According to r²SCAN+rVV10, the reaction O-H* + WCl5 → O-WCl4* + HCl (first ligand exchange) on hydroxylated m-HfO2(-111) with 2.3 terminal and 2.3 bridging OH groups per nm² (in-plane supercell area 1.31 nm²) (remark: this method missed its lab check on barriers; a higher saddle may lie on the way) has an ETS − E(separated reactants) of -1.84 eV and a ΔE‡_rev (adsorbed products) of 1.21 eV.